Computed values

r2SCAN+rVV10 predicts that L12 ScRh3 (100)/cubic BaO (100) has a shortest distance across the interface of 2.06 Å and an interfacial dipole shift of 3.28 eV.
r2SCAN+rVV10 gives 3C-Ag (110)/β-Li3Sb (110), coincidence cell 2 a shortest distance across the interface of 2.61 Å and an interfacial dipole shift of 0.366 eV.
r2SCAN+rVV10 gives face-centered cubic Au (111)/monoclinic BiO2 (100) a shortest distance across the interface of 3.02 Å and an interfacial dipole shift of 1.01 eV.
r2SCAN+rVV10 gives tetragonal MoSi2 (110)/hexagonal BN (0001) a shortest distance across the interface of 3.38 Å and an interfacial dipole shift of 0.712 eV.
r2SCAN+rVV10 gives B2 TbZn (100)/cubic SrO (100) a shortest distance across the interface of 2.36 Å and an interfacial dipole shift of 2.68 eV.
r2SCAN+rVV10 predicts that tetragonal Pt2Si (112)/cubic BaSnO3 (110), coincidence cell 3 has a shortest distance across the interface of 1.71 Å and an interfacial dipole shift of 0.416 eV.
r2SCAN+rVV10 gives orthorhombic SrSn (001)/rhombohedral BaGeF6 (11-20) a shortest distance across the interface of 2.59 Å and an interfacial dipole shift of 0.474 eV.
r2SCAN+rVV10 gives body-centered cubic V (100)/rhombohedral CuRhO2 (01-12) a shortest distance across the interface of 1.86 Å and an interfacial dipole shift of -0.781 eV.
r2SCAN+rVV10 predicts that Pbcn W2C(101) on F-43m BAs(111)B, fit 2 has a shortest distance across the interface of 1.61 Å and an interfacial dipole shift of -0.583 eV.
r2SCAN+rVV10 predicts that fcc Cu (111)/orthorhombic YBO3 (100) has a shortest distance across the interface of 2.07 Å and an interfacial dipole shift of 1.75 eV.
r2SCAN+rVV10 predicts that tetragonal MnIr (112)/orthorhombic YAlO3 (001) has a shortest distance across the interface of 1.86 Å and an interfacial dipole shift of -0.0536 eV.
r2SCAN+rVV10 predicts that CsCl-type HoRh (110)/NaCl-type KI (100) has a shortest distance across the interface of 3.21 Å and an interfacial dipole shift of 1.34 eV.
r2SCAN+rVV10 predicts that trigonal Ti2O (0001)/hexagonal MoTe2 (0001) has a shortest distance across the interface of 2.77 Å and an interfacial dipole shift of 0.0896 eV.
r2SCAN+rVV10 predicts that tetragonal Mo5Ge3 (100)/rhombohedral AlF3 (01-12) has a shortest distance across the interface of 2.15 Å and an interfacial dipole shift of -0.478 eV.
r2SCAN+rVV10 predicts that trigonal Ta2C (0001)/hexagonal GaN (0001)B, coincidence cell 3 has a shortest distance across the interface of 2.32 Å and an interfacial dipole shift of 0.391 eV.
r2SCAN+rVV10 gives hexagonal Ru (10-11)/orthorhombic AlGaN2 (100) [wurtzite (11-20)] a shortest distance across the interface of 2.05 Å and an interfacial dipole shift of 0.409 eV.